## SmRh₂Si₂ (I4/mmm, no. 139)
r2SCAN results
G-modulus: 95.7 GPa
Young's modulus of elasticity: 239 GPa
ν: 0.25
ρ: 8.24 g cm⁻³
hydrostatic bulk modulus: 158 GPa
AU: 0.27